DFT results

Cu₂GeTe₃ in Cm, no. 8 was studied in HSE12, where its theoretical band gap equals 0.00 eV.